Task: estimate the MACE-MPA-0 (machine-learned potential) result for trigonal VFeC (space group P3m1) (-0.8% uniaxial strain parallel to [0001]).
Answer: energy difference ΔE with respect to the unstrained lattice 0.325 meV per atom and σ_uniaxial (tensile > 0) -1.272 GPa

Task: estimate the GFN1-xTB (tight binding) result for rhombohedral ordered InP0.25As0.75 (space group R3m) (+1.2% uniaxial strain parallel to [11-20]).
Answer: energy difference ΔE with respect to the unstrained lattice 0.572 meV per atom and σ_uniaxial (tensile > 0) 0.558 GPa